Computed values

With GGA-PBEsol, we obtain for diffusion of the pair of substitutional Cl and a vacancy on Si sites in bulk MnP-type NiSi (remark: not checked against measurements) a migration barrier E_m of 1.47 eV.

Calculations on Mg migration by the interstitial mechanism in TaN in P-62m with RPBE on r2SCAN geometries (remark: not checked against measurements) yield a diffusion barrier along [001] of 0.62 eV and a migration barrier in all three dimensions of 0.66 eV.